First-principles data

Pd8Zn (I4/mmm)
functional: PET-MAD-S 1.6 (machine-learned potential)
bulk modulus: 168 GPa

MgSbSeSI (C2/m)
functional: r2SCAN
mean atomic volume: 26.9 Å3/atom

Al1 Cu1 Hg2 Te4 (I-4, tetragonal)
functional: HSE06
remark: doubtful: it includes the strain energy of another functional's geometry
heat of formation: -0.40 eV/atom

Cu2 Ga2 Se1 Te3 (C2, monoclinic), under biaxial strain of -2.4% in the (001) plane
functional: DD-r2SCANH
calculated min. direct gap: 1.258 eV

ordered Mg₀.₅Zn₁.₅Pd (P6/mmm, hexagonal)
functional: PET-OMAD-S (machine-learned potential)
elastic stiffness constant C44: 45.61 GPa
polycrystalline Poisson's ratio ν (Hill average): 0.329
speed of sound (longitudinal, polycrystalline): 4.644 km/s
polycrystalline transverse sound velocity: 2.344 km/s
Debye temperature from elastic wave velocities: 312.3 K

B1 Pt1 Rh2 Sc1 (P4/mmm, tetragonal)
functional: rev-vdW-DF2
mean atomic volume: 14.1 Å3/atom

Cd1 Mg2 S5 Zn2 (Cm, monoclinic)
functional: LDA
m_e*: 0.19 mₑ

Ag1 Co2 Hf1 (P4/mmm, tetragonal), with the lattice vectors of HfCo₂Cu
functional: r2SCAN+rVV10
net magnetic moment μ: 0.22 μB/atom

chalcopyrite CuGaSe₂
functional: PBEsol
lowest optical-branch frequency at the BZ center (negative for an imaginary mode): 63.23 cm^-1
directionally averaged lattice thermal conductivity κ_L at 300 K: 9.693 W/(m·K)
κ_L (⊥ c, 300 K): 9.481 W/(m·K)
average lattice thermal conductivity of the isotopically pure crystal at 300 K: 9.806 W/(m·K)

Cl4 In1 Na2 Tl1 (P2/m, monoclinic), with the lattice vectors of Na₂TlInBr₄
functional: mTASK
calculated VBM–CBM gap: 4.94 eV

Sc2InYN4 (R3m)
functional: HSE06
calculated VBM–CBM gap: 1.75 eV

Rh1 Si2 (Fm-3m, cubic)
functional: RPA@r2SCAN
heat of formation: -0.40 eV/atom